First-principles data

## Sr₂Au₇Zn (P4̄m2, #115), Vac_Au× defect (site 2 of 5), periodic cell with 30 atoms
r2SCAN results
mean outward shift of the defect site's first shell of neighbours: -0.033 Å
largest shift of a host atom: 0.110 Å

## Ca₂Rh₆B (Fm3̄m, #225), Vac_Rh× defect, periodic cell with 36 atoms
r2SCAN results
mean outward shift of the defect site's first shell of neighbours: 0.002 Å
largest shift of a host atom: 0.182 Å

## Y₂AuIn₈ (Cmmm, #65), Au_Y× defect, periodic cell with 33 atoms
PBEsol results
mean outward shift of the defect site's first shell of neighbours: -0.050 Å
largest shift of a host atom: 0.150 Å

## Ti₆TaSiC₄ (P6̄m2, #187), Vac_Ta× defect, periodic cell with 48 atoms
r2SCAN results
mean outward shift of the defect site's first shell of neighbours: -0.012 Å
largest shift of a host atom: 0.105 Å

## Y₃Si₂ (P4/mbm, #127), Vac_Si× defect, periodic cell with 30 atoms
r2SCAN results
mean outward shift of the defect site's first shell of neighbours: 0.065 Å
largest shift of a host atom: 0.100 Å

## Zr2Ge3SiN8 (Imm2), neutral Zr vacancy, 28-atom cell
r2SCAN results
mean outward shift of the defect site's first shell of neighbours: 0.010 Å
largest shift of a host atom: 0.347 Å

## CdZn2S2Te (P3m1), neutral Zn-on-Cd antisite, 24-atom cell
r2SCAN results
mean outward shift of the defect site's first shell of neighbours: -0.155 Å
largest shift of a host atom: 0.167 Å

## In₅GaP₄Sb₂ (C222, #21), Sb_In× defect (site 1 of 3), periodic cell with 24 atoms
r2SCAN results
mean outward shift of the defect site's first shell of neighbours: 0.112 Å
largest shift of a host atom: 0.196 Å

## NpSbSe (P4/nmm, #129), Vac_Sb× defect, periodic cell with 24 atoms
PBEsol results
mean outward shift of the defect site's first shell of neighbours: -0.083 Å
largest shift of a host atom: 0.222 Å

## Hf₄ZnGaN₂ (P6̄m2, #187), Vac_Hf× defect (site 2 of 2), periodic cell with 32 atoms
r2SCAN results
mean outward shift of the defect site's first shell of neighbours: 0.120 Å
largest shift of a host atom: 0.128 Å

## ordered PtSSe₀.₆Te₀.₄ (P3m1, #156), Se_Te× defect (site 2 of 2), periodic cell with 45 atoms
r2SCAN+D3(BJ) results
remark: doubtful: the result may have an error that comes from the set-up or the analysis
mean outward shift of the defect site's first shell of neighbours: -0.057 Å

## MnRuIrGe (F4̄3m, #216), Mn_Ru× defect, periodic cell with 32 atoms
PBEsol results
remark: doubtful
mean outward shift of the defect site's first shell of neighbours: -0.028 Å
largest shift of a host atom: 0.038 Å

## ordered PbSe₀.₅Te₀.₅ (Pmmn, #59), Te_Se× defect, periodic cell with 32 atoms
r2SCAN results
mean outward shift of the defect site's first shell of neighbours: 0.098 Å
largest shift of a host atom: 0.126 Å

## La3Y2ScTe6 (C2/m), neutral Y vacancy, 36-atom cell
r2SCAN results
mean outward shift of the defect site's first shell of neighbours: -0.045 Å
largest shift of a host atom: 0.072 Å

## Nb6RuAu (Pm-3), neutral Au-on-Ru antisite, 32-atom cell
r2SCAN results
mean outward shift of the defect site's first shell of neighbours: 0.046 Å
largest shift of a host atom: 0.048 Å

## Ba₂Ta₂O₇ (C2/m, #12), Vac_O× defect (site 1 of 3), periodic cell with 33 atoms
HSE06 results
mean outward shift of the defect site's first shell of neighbours: -0.294 Å
largest shift of a host atom: 0.508 Å

## BaPd2Au4 (I4/mmm), neutral Ba vacancy, 28-atom cell
r2SCAN results
mean outward shift of the defect site's first shell of neighbours: -0.063 Å
largest shift of a host atom: 0.282 Å

## ordered In₀.₈Al₀.₂P₀.₄Sb₀.₆ (P1, #1), Vac_Sb× defect (site 3 of 3), periodic cell with 30 atoms
r2SCAN results
mean outward shift of the defect site's first shell of neighbours: -0.433 Å
largest shift of a host atom: 0.818 Å

## Sr₂NiCuAs₂ (P6̄m2, #187), Cu_As× defect (next to 3 Cu), periodic cell with 24 atoms
r2SCAN results
mean outward shift of the defect site's first shell of neighbours: 0.054 Å
largest shift of a host atom: 0.054 Å

## LaSc3Al8 (Cm), neutral La-on-Sc antisite (next to 12 Al and 4 Sc), 36-atom cell
r2SCAN results
mean outward shift of the defect site's first shell of neighbours: 0.069 Å
largest shift of a host atom: 0.103 Å

## CaCrP2O7 (P-1), neutral O vacancy (site 2 of 7), 44-atom cell
HSE06 results
remark: not the ground state
mean outward shift of the defect site's first shell of neighbours: -0.205 Å
largest shift of a host atom: 0.215 Å

## Y2Sc3AlN6 (Pm), neutral N vacancy (site 3 of 6), 24-atom cell
r2SCAN results
mean outward shift of the defect site's first shell of neighbours: 0.064 Å
largest shift of a host atom: 0.163 Å

## ordered Hf₀.₅Ti₀.₅GeO₄ (Imm2, #44), Vac_O× defect (site 2 of 4), periodic cell with 24 atoms
r2SCAN results
mean outward shift of the defect site's first shell of neighbours: 0.032 Å
largest shift of a host atom: 0.532 Å

## Ca₂RhZn₃ (R3̄m, #166), Vac_Rh× defect, periodic cell with 24 atoms
r2SCAN results
mean outward shift of the defect site's first shell of neighbours: 0.040 Å
largest shift of a host atom: 0.068 Å